## zinc-blende ZnTe, gallium substitutional on zinc, charge state +1
r2SCAN results
distance between Ga and its 4 nearest Te neighbours: 2.65 angstrom
Ga–Te stretching force constant for the 4 nearest Te neighbors: 4.5 eV/Å²